polar orthorhombic (Pca21) ZrO2 with Ca on 6.25% of the cation sites and compensating vacancies on 3.12% of the O sites, (111) film at 0% biaxial strain, one quasi-random Zr30Ca2O62 cell, single domain, axis 1 the long one and 3 along the polarization as counted from fluorite by r²SCAN+rVV10 (remark: not checked against measurements; the polar phase is strongly distorted) → d33,eff of a clamped film along the film normal 3.41 pm/V
2H-aluminum nitride, Hf(Al)–Hf(Al) pair, charge 0, spin 1, about Cs symmetry, nucleus: N with 3 Al at 1.84 to 1.88 Å and 1 Hf at 2.05 Å, 2.05 Å from the atom with the most spin, mean of 2 alike by HSE06 (remark: the ground state is unsure) → spin-up minus spin-down p occupation in the atom's PAW sphere 0.017 electrons
metal-insulator-metal stack (amorphous SiO2, W(110) electrodes, O excess of 1.8 atoms/nm²), W atom (bonded to 1 O at 2.02 Å and 10 W at 2.67 to 3.21 Å; bonded to the added O; 4.4 Å into the electrode from the electrode's other outer plane) at interstitial O (3.6 Å into the electrode from the electrode's outer plane) in a stack by PBEsol ΔSCF on r²SCAN geometries (remark: atoms' shifts narrowly missed their lab check; one small model of the interface; the stack has a lower, rebuilt form) → W 4f7/2 CEBE (zero at EF, scale calibrated to one measured line) 31.31 eV, W 4f binding energy shift with respect to the average peak position within the electrode without the defect 0.16 eV, W 4f core-level shift in the initial-state approximation, relative to the average for atoms inside the electrode in the absence of the defect 0.22 eV, core-hole relaxation part of the W 4f chemical shift with respect to the average line inside the electrode in the pristine structure -0.06 eV
the reaction SiH2Cl2* → SiH2Cl* + Cl* on Si-terminated NbSi2(10-12) precovered with 7.8 CH3 per nm², 1.53 nm² cell by harmonic transition-state theory on rev-vdW-DF2 (remark: this method missed its lab check on clean surfaces' barriers; the surface itself rearranges; the layer rearranges into a higher form than its reference, and a lower one may exist; may include a further rebuilding of the surface) → log10 of the reverse rate constant in s⁻¹ at 300 °C, per site at unit coverages 1.0
a shorted capacitor of wurtzite Ga0.67Sc0.33N (0001) between W-ended WN(0001) electrodes, 8 cation planes thick, ordered alloy with zigzag chains of the rarer cation, NiAs-type WN strained to fit the film, single domain by PBEsol on r²SCAN+rVV10 geometries (remark: not checked against measurements; an interface reacted) → out-of-plane E-field in the film (negative if depolarizing) -0.1 MV/cm
amorphous oxide of Ga and Zn in the atomic ratio 1:5, O atom (bonded to 1 Ga and 3 Zn; 3.76 Å from the defect) at interstitial H (charge -1; as a hydroxyl; nearest metals Zn at 2.4 Å, Zn at 2.4 Å, Zn at 2.5 Å, Ga at 2.6 Å and Zn at 2.8 Å) by r2SCAN (remark: not checked against measurements; a learned potential made the glass; metals trap two of the electrons, and in HSE06 such forms are almost never as stable as charge +1; without the cell's charged background, about 0.2 eV higher per unit of positive charge; with the core hole its sign may differ) → initial-state O 1s binding energy relative to the average for oxygen in the defect-free film 0.33 eV, initial-state oxygen 1s core-electron binding energy minus that of the same atom without the defect -0.19 eV
amorphous oxide of In and Zn in the atomic ratio 1:3, O atom (bonded to 1 In and 3 Zn; 2.96 Å from the defect) at an O vacancy holding one H (charge +1; as H on metal; the missing O was bonded to 4 Zn; nearest metals Zn at 1.9 Å, Zn at 2.0 Å, Zn at 2.1 Å, Zn at 2.7 Å and Zn at 3.4 Å) by r2SCAN (remark: not checked against measurements; a learned potential made the glass; without the cell's charged background, about 0.2 eV higher per unit of positive charge; with the core hole its sign may differ) → initial-state O 1s binding energy relative to the average for oxygen in the defect-free film 0.59 eV, initial-state oxygen 1s core-electron binding energy minus that of the same atom without the defect 0.15 eV
gas-phase reaction of RhCl3 with (CH3)3CNH2 to form Rh((CH3)3CNH)Cl2 by proton transfer and HCl elimination by transition-state theory with Eckart tunneling on PBE0-D3(BJ)//ωB97X-D3(BJ) (remark: the same calculation in ωB97M-V missed its lab check on rates; a ground state's spin is unsure; needs a change of spin, so may be far slower; overstated, as the saddle lies below the reactants; the pair may be trapped as a complex) → base-10 logarithm of the bimolecular rate constant in cm³ molecule⁻¹ s⁻¹ for the singlet path at 100 °C in the high-pressure limit -11.5, base-10 logarithm of the bimolecular rate constant in cm³ molecule⁻¹ s⁻¹ for the singlet path at 200 °C in the high-pressure limit -12.3, base-10 logarithm of the bimolecular rate constant in cm³ molecule⁻¹ s⁻¹ for the singlet path at 300 °C in the high-pressure limit -12.8, base-10 logarithm of the bimolecular rate constant in cm³ molecule⁻¹ s⁻¹ for the singlet path at 400 °C in the high-pressure limit -13.1
Hf2Si2O5N2 (amorphous), reaction Hf-O + HBr → Hf-Br + H-O of one molecule with one Hf-O bond, at one 2.24 Å Hf–O bond chosen for a low-energy product, with the attacked Hf bonded to 6 O and the leaving O bonded to 1 Si and 2 Hf at 98° and 142° to the bond by rev-vdW-DF2 on r²SCAN+rVV10 geometries (remark: the same calculation in r2SCAN+rVV10 missed its lab check on reaction energies; a learned potential made the glass; other bonds change too; the search is unsure in glasses with a metal; the molecule splits at another bond first) → net reaction energy E_rxn (reference: molecule in vacuum and empty glass matrix, negative values favorable) -0.90 eV
bilayer of α-In2Se3-type In2S3, upper layer fourfold side up and lower layer fourfold side down, sliding from AbBcA BaCcB to AbBcA CbAaC stacking, biaxial strain ε = +4%, site order: bottom to top, uppercase = anion by rev-vdW-DF2 (remark: not checked against measurements; this method probably binds layers somewhat too strongly; a change to the β form may be easier than sliding) → energy barrier for interlayer sliding 30.73 meV per unit cell, interlayer sliding barrier per unit area 2.168 meV/Å²
bare β-Si3N4(0001), C atom (bonded to N and 3 C; C-N 1.50 Å, C-C 1.53 Å) of intact adsorbed W(NtBu)2(NMe2)2, coverage 0.67 per nm² by r²SCAN ΔSCF on r²SCAN+rVV10 geometries (remark: its lab check passed, but had no case like this; the surface is metastable, as it has a lower form; partly dissociated, with a bond stretched by over 18%) → C 1s core ionization energy (relative to the vacuum level of the surface with no adsorbate, calibrated using one experimental peak) 291.45 eV
amorphous Ga-Zn oxide (Ga:Zn = 5:1), O atom (bonded to 3 Ga; 2.69 Å from the defect) at an O vacancy holding two H (charge +2; as one H on metal and a hydroxyl; the missing O was bonded to 2 Ga and 1 Zn; nearest metals Ga at 1.8 Å, Ga at 2.1 Å, Zn at 2.5 Å, Ga at 2.9 Å and Ga at 3.1 Å) by HSE06 on r²SCAN geometries (remark: such values missed their lab check; a learned potential made the glass) → ¹⁷O QCC (C_Q) 6.50 MHz
gaseous Ir(cod), name: (1,5-cyclooctadiene)iridium by G0W0@ωB97X-D3(BJ)//ωB97X-D3(BJ) (remark: not checked against measurements) → ionization energy of occupied level 13, counted from the highest, degenerate levels grouped 12.3 eV, ionization energy of occupied level 14, counted from the highest, degenerate levels grouped 12.3 eV, ionization energy of occupied level 15, counted from the highest, degenerate levels grouped 12.7 eV, ionization energy of occupied level 16, counted from the highest, degenerate levels grouped 13.9 eV, ionization energy of occupied level 17, counted from the highest, degenerate levels grouped 14.4 eV, ionization energy of occupied level 18, counted from the highest, degenerate levels grouped 15.3 eV
amorphous oxide of Ga and Zn in the atomic ratio 2:1, O atom (bonded to 1 Ga and 2 Zn; 2.81 Å from the defect) at interstitial H (charge -1; as H on metal; nearest metals Ga at 1.6 Å, Zn at 1.8 Å, Zn at 3.0 Å, Ga at 3.4 Å and Ga at 3.4 Å) by LAK on r²SCAN geometries (remark: such values missed their lab check; a learned potential made the glass; usually not the lowest form at this charge) → ¹⁷O QCC (C_Q) 5.13 MHz
near-interfacial V_O defect with one N atom added, a-HfO2 on a-Al2O3, at a depth of 0.1 Å in amorphous Al2O3 from interface 1 by TASK (remark: one site in one model; one charge is only metastable; the glass itself may hold the carrier; the defect moves or rebonds away from this site; a nearby site is lower; a lower state of another sort isn't counted; includes a wider rearrangement of the stack; an unsure charge correction; its depth differs with its charge; the same calculation in HSE06 missed its lab check) → E(+5/+4) − EV, with EV of amorphous HfO2 -0.11 eV
surface step TiI4* + SiCl3* → TiI3* + SiCl3I* on the Si/Ti-terminated (0001) face of Ti5Si3 by rev-vdW-DF2 (remark: this method missed its lab check; the program warned about an electronic state; the barrier may be too low, as DFT didn't follow the whole path) → reaction barrier referenced to the separately adsorbed reactants 1.58 eV
diamond (carbon), point defect Au(C), charge 0, spin 3/2, about Td symmetry, nucleus: C with 4 C at 1.52 to 1.54 Å, 5.07 Å from the atom with the most spin, mean of 12 alike by HSE06 → principal ¹³C hyperfine coupling constant of smallest magnitude 1.54 MHz, intermediate-magnitude principal value of the ¹³C hyperfine tensor 1.64 MHz, principal ¹³C hyperfine coupling constant of largest magnitude 2.89 MHz, core-polarization contribution to the ¹³C isotropic hyperfine coupling constant -0.31 MHz
clean Ru(0001), C atom (in C7H9; bonded to 2 H and 2 C) of the adsorbed product of the step Ru(EtCp)2 → Ru(EtCp)* + EtCp*, coverage = 0.99/nm2 by r²SCAN ΔSCF on r²SCAN+rVV10 geometries (remark: not checked against measurements; the product may have lower forms) → core-level C 1s binding-energy shift (relative to C bonded to 2 H and 2 C in gaseous Ru(EtCp)2, after adding the adsorbate-free surface's work function) -0.25 eV, initial-state part of the C 1s shift (relative to C bonded to 2 H and 2 C in gaseous Ru(EtCp)2, after adding the adsorbate-free surface's work function) 2.30 eV, final-state (screening) part of the C 1s shift (relative to C bonded to 2 H and 2 C in gaseous Ru(EtCp)2, after adding the adsorbate-free surface's work function) -2.55 eV
α-gallium nitride, Fe(Ga)–Li(Ga) pair, defect charge -2, Cs point symmetry by HSE06 at r²SCAN's lattice → average distance between the defect Li atom and 4 neighboring N atoms 2.040 Å
zincblende boron nitride, point defect N(B), charge +1, spin 1/2, about C3v symmetry, nucleus: B with 4 N at 1.54 to 1.57 Å, 4.22 Å from the atom with the most spin, mean of 3 alike by HSE06 (remark: in a test radical the isotropic part was over 25% off the all-electron value) → isotropic hyperfine parameter a for ¹¹B 5.55 MHz, ¹¹B anisotropic hyperfine constant b (A∥ = a + 2b) 0.90 MHz
amorphous 4:1:1 indium-gallium-zinc oxide, In atom (bonded to 5 O; 3.50 Å from the defect) at an O vacancy holding one H (charge -1; as H on metal; the missing O was bonded to 4 In; nearest metals In at 1.9 Å, In at 1.9 Å, In at 2.2 Å, In at 2.7 Å and In at 3.9 Å) by LAK on r²SCAN geometries (remark: such values missed their lab check, which had only other elements; a learned potential made the glass; it may ionize in a larger cell; metals trap two of the electrons, and in HSE06 such forms are almost never as stable as charge +1) → ¹¹⁵In NQCC (C_Q) 251 MHz
S3SeZn4 (P-43m, no. 215), point defect Fe(Zn), ordered phase of the alloy by r2SCAN → nearest-neighbour Fe–S distance, charge state +1 2.31 Å, Fe off-site displacement, q = +1 0.01 Å, nearest-neighbour Fe–S distance, charge state 0 2.35 Å, Fe off-site displacement, q = 0 0.04 Å, nearest-neighbour Fe–S distance, charge state -1 2.32 Å, Fe off-site displacement, q = -1 0.04 Å
CF/m-ZrO2(-111) (clean surface), undissociated, 0.75 molecules/nm² by r²SCAN+rVV10 (remark: not checked against measurements; at best metastable, as a reacted form is lower in r2SCAN+rVV10; a bond of the surface opens) → E_slab+ads − E_slab − E_ads,free -2.62 eV
monoclinic HfO2 (P21/c), Sn on Hf's site next to Sn on Hf's site, charge -2 by r2SCAN → Bader atomic charge at a single O site (distance to defect centre: 0.9 Å) -1.30 e, Bader atomic charge at a single O site (distance to defect centre: 2.2 Å) -1.31 e, Bader atomic charge at a single O site (distance to defect centre: 2.4 Å) -1.30 e, Bader atomic charge at a single O site (distance to defect centre: 2.7 Å) -1.32 e, Bader atomic charge at a single Hf site (distance to defect centre: 2.9 Å) 2.62 e, Bader charge on a single O atom at 3.1 Å from the defect centre, the lower of 2 distinct values there -1.35 e
amorphous 5:1:3 indium-gallium-zinc oxide, Zn atom (bonded to 4 O; 3.16 Å from the defect) at an O vacancy with one H 3.0 Å away (charge -1; as H on metal; the missing O was bonded to 1 Ga and 2 Zn; the metals nearest to the vacant site are Ga at 1.6 Å, Zn at 1.7 Å, Zn at 2.0 Å, Zn at 3.0 Å and Zn at 3.2 Å) by HSE06 on r²SCAN geometries (remark: such values missed their lab check; a learned potential made the glass; it may ionize in a larger cell; metals trap two of the electrons, and in HSE06 such forms are almost never as stable as charge +1) → ⁶⁷Zn C_Q 26.9 MHz
aqueous cleavage of the Si-O bond of Si-OH at a corner of the cube Si8O12, whose other corners bear H (a cluster model of SiO2) by HF2⁻, microsolvated by 3 extra waters, 1 mol/L etchant, associative route by LC-ωPBE-D3(BJ)/SMD//B3LYP-D4 (remark: this method missed its lab check) → largest free energy barrier at 25 °C measured from the reactants or any preceding minimum 62.3 kJ mol⁻¹, decadic logarithm of the Eyring–Polanyi rate per bond in s⁻¹ at 25 °C with etchant at 1 mol dm⁻³ 1.9
amorphous 1:4:1 indium-gallium-zinc oxide, O atom (bonded to 1 In, 1 Ga and 1 Zn; 2.81 Å from the defect) at an O vacancy holding two H (charge +2; as one H on metal and a hydroxyl; the missing O was bonded to 3 Ga and 1 Zn; nearest metals Ga at 1.8 Å, Ga at 2.0 Å, Ga at 2.4 Å, Zn at 2.7 Å and Ga at 3.5 Å) by LAK on r²SCAN geometries (remark: such values missed their lab check; a learned potential made the glass) → ¹⁷O QCC (C_Q) 4.79 MHz
hydroxylated α-cristobalite SiO2(101) (single silanols, 4.9 OH/nm²), C atom (in C5H5MgO3; bonded to H and 2 C; C-C 1.34 to 1.49 Å) of the adsorbed product of the step O-Mg(C5H5)* + O3 → O-Mg(C5H5O3)* (earlier: MgCp2 binds at O-H and loses Cp as CpH), coverage = 0.61/nm2 by HSE06 ΔSCF on r²SCAN+rVV10 geometries (remark: its lab check passed, but had no case like this; the product may have lower forms) → C 1s core ionization energy (relative to the vacuum level of the surface with no adsorbate, calibrated using one experimental peak) 288.65 eV
aqueous cleavage of the Si-O bond of Si-OH at a corner of the cube Si8O12, whose other corners bear H (a cluster model of SiO2) by HF, microsolvated by 3 extra waters, 1 mol/L etchant, associative route by PBE0-D3(BJ)/SMD//B3LYP-D4 (remark: this method missed its lab check) → largest free energy barrier at 25 °C measured from the reactants or any preceding minimum 63.5 kJ mol⁻¹, decadic logarithm of the Eyring–Polanyi rate per bond in s⁻¹ at 25 °C with etchant at 1 mol dm⁻³ 1.7
bare tetragonal SrTiO3(001), SrO-ended, ordered monolayer of the alcohol C8H18O (R-OH → RO* + H*, R = octyl, H* on a surface anion) by BEEF-vdW on rev-vdW-DF2 geometries (remark: not checked against measurements; a small difference, which magnifies errors) → grafting energy per additional molecule between grafting densities of 3.30 and 4.95 nm⁻² (negative = favourable) -1.3 eV
zincite (zinc oxide), point defect Ir(Zn), μ_tot(q = +1) = 2 μB, μ_tot(q = 0) = 3 μB by HISS (remark: a lower electronic state was found; one vibration describes it poorly; from an extrapolated curve; such values missed their lab check) → electron–phonon coupling strength (Huang–Rhys factor) in charge state 0, from the geometry of charge state +1 62
silicon carbide (P6_3mc, no. 186), wurtzite, uniaxial tension along [10-10], all other stress components relaxed by r2SCAN → small-strain Young's modulus 512 GPa